Within PBEsol+DMFT, hexagonal TiAgAl (space group P6<sub>3</sub>/mmc) (lattice parameters set to TiPdAl values) is found to have a largest long-lived d-shell local moment in the paramagnetic state of 0.282 μB, a largest equal-time local magnetic moment of any d shell of 1.697 μB and a quasiparticle mass enhancement of 1.232. tetragonal W<sub>2</sub>RhAl (space group I4/mmm) was studied in PBEsol+DMFT, where its largest long-lived d-shell local moment in the paramagnetic state equals 0.044 μB, its largest equal-time local magnetic moment of any d shell equals 1.214 μB and its quasiparticle mass enhancement equals 1.031. tetragonal Sr<sub>2</sub>CuZnO<sub>4</sub> (space group P4/mmm) (under biaxial strain of -1% in the (001) plane) was studied in PBEsol+DMFT, where its largest long-lived d-shell local moment in the paramagnetic state equals 0.313 μB, its largest equal-time local magnetic moment of any d shell equals 0.823 μB and its quasiparticle mass enhancement equals 2.731. Within PBEsol+DMFT, KMnO₂ (space group P2/c, monoclinic) is found to have a largest long-lived d-shell local moment in the paramagnetic state of 3.906 μB and a largest equal-time local magnetic moment of any d shell of 3.986 μB. Within PBEsol+DMFT, tetragonal HfZr<sub>2</sub>TiO<sub>8</sub> (space group P-42m) is found to have a largest long-lived d-shell local moment in the paramagnetic state of 0.000 μB and a largest equal-time local magnetic moment of any d shell of 1.179 μB. orthorhombic LaNi<sub>2</sub>SbAs (space group Cmcm) was studied in PBEsol+DMFT, where its largest long-lived d-shell local moment in the paramagnetic state equals 0.033 μB, its largest equal-time local magnetic moment of any d shell equals 0.948 μB and its quasiparticle mass enhancement equals 1.167. Within PBEsol+DMFT, hexagonal Nb<sub>4</sub>B<sub>2</sub>SnGe (space group P-6m2) is found to have a largest long-lived d-shell local moment in the paramagnetic state of 0.062 μB, a largest equal-time local magnetic moment of any d shell of 1.710 μB and a quasiparticle mass enhancement of 1.075. monoclinic ZrIr<sub>2</sub>Co (space group C2/m) was studied in PBEsol+DMFT, where its largest long-lived d-shell local moment in the paramagnetic state equals 0.365 μB, its largest equal-time local magnetic moment of any d shell equals 1.503 μB and its quasiparticle mass enhancement equals 1.329. Within PBEsol+DMFT, tetragonal RhCo<sub>5</sub> (space group P4/mmm) is found to have a largest long-lived d-shell local moment in the paramagnetic state of 0.914 μB, a largest equal-time local magnetic moment of any d shell of 1.675 μB and a quasiparticle mass enhancement of 2.454. Within PBEsol+DMFT, LiMgPdSn-type CrFeCoGa is found to have a largest long-lived d-shell local moment in the paramagnetic state of 2.333 μB and a largest equal-time local magnetic moment of any d shell of 2.743 μB. tetragonal Zn<sub>3</sub>Y<sub>2</sub>Mn (space group P4/mmm) was studied in PBEsol+DMFT, where its largest long-lived d-shell local moment in the paramagnetic state equals 3.358 μB and its largest equal-time local magnetic moment of any d shell equals 3.513 μB. Within PBEsol+DMFT, cubic Ta<sub>2</sub>WCo (space group Fm-3m) (lattice parameters set to Ta<sub>2</sub>WRu values) is found to have a largest long-lived d-shell local moment in the paramagnetic state of 0.701 μB, a largest equal-time local magnetic moment of any d shell of 1.583 μB and a quasiparticle mass enhancement of 1.827. Within PBEsol+DMFT, tetragonal RhCu<sub>2</sub>Ga (space group P4/mmm) (+2% [110] uniaxial strain) is found to have a largest long-lived d-shell local moment in the paramagnetic state of 0.054 μB, a largest equal-time local magnetic moment of any d shell of 1.123 μB and a quasiparticle mass enhancement of 1.056. Within PBEsol+DMFT, cubic AlNi<sub>4</sub>Sb (space group F-43m) is found to have a largest long-lived d-shell local moment in the paramagnetic state of 0.109 μB, a largest equal-time local magnetic moment of any d shell of 1.005 μB and a quasiparticle mass enhancement of 1.565. Within PBEsol+DMFT, tetragonal V<sub>2</sub>Se (space group P4/nmm) is found to have a largest long-lived d-shell local moment in the paramagnetic state of 0.263 μB, a largest equal-time local magnetic moment of any d shell of 1.904 μB and a quasiparticle mass enhancement of 1.300. tetragonal Ta<sub>2</sub>MoAlN<sub>2</sub> (space group P4/nmm) was studied in PBEsol+DMFT, where its largest long-lived d-shell local moment in the paramagnetic state equals 0.000 μB, its largest equal-time local magnetic moment of any d shell equals 1.708 μB and its quasiparticle mass enhancement equals 1.024.